First-principles data

According to r2SCAN, tetragonal La2Au4ZnGe3 (P-4m2) has a permittivity at 633 nm (ε1) of 1.2 and a permittivity at 633 nm (ε2) of 20.